trigonal Al<sub>2</sub>Hg<sub>2</sub>MgBa (space group P-3m1)
functional: r²SCAN
cell volume per atom: 24.9 Å3/atom